Computed values

| Formula | System | Theory | Remark | Work function [eV] |
|---|---|---|---|---|
| WVTe4 | sheet, on the lattice of WMoTe4 | GGA-PBEsol | doubtful | 4.85 |
| InAlSTe2 | sheet | GGA-PBE | doubtful | 5.47 |
| niobium dioxide | 2D sheet, +1.6% uniaxial strain along a shortest lattice vector | rev-vdW-DF2 | doubtful: the cells may differ in a second way, such as a distortion that only some of them made, so their differences needn't come from the stated change | 7.68 |
| GaSbSe3 | 2D sheet, on the lattice of InSbSe3 | r²SCAN | - | 5.49 |
| MoReSe4 | 2D sheet, +2% biaxial strain in its plane | WC | - | 4.32 |
| TiSeTe | 2D sheet, on the lattice of MoSeTe | GGA-PBE | doubtful | 5.12 |
| TiMoTe4 | 2D sheet | r2SCAN+rVV10 | doubtful | 5.17 |
| CoNiO4 | 2D sheet | WC | - | 7.79 |